At the r²SCAN level, Si7P [R-3m] (large pair separation) shows a shortest P···P pair distance d_min of 4.467 Å.
At the GGA-PBE level, Si5PC2 [Cm] (large pair separation) shows a shortest P···P pair distance d_min of 3.662 Å.